LDA run on 2H-WSSe, two-dimensional (2D) nanosheet, 3-layer stack finished: me* = 0.59 m_e
WC run on Na2KCl3 in Immm, No. 71 finished: me* = 0.41 m_e